Computed values

Formula & Space group & Case & Functional & Remark & Result \\
\hline
tetragonal Ag$_4$InSc$_5$ & P4/mmm, no. 123 & neutral $\mathrm{V_{Ag}}$ (site 2 of 2), supercell of 40 atoms & PBEsol & - & density of states within about 0.4 eV of the Fermi level 1.007 states/eV per atom \\
orthorhombic Ag$_3$Cu$_5$Ti & Imm2, no. 44 & - & PBEsol & doubtful: the cell and its end members may not have kept one structure & energy of mixing from TiCu8 and TiAg8 in the I4/mmm structure 74.98 meV/atom \\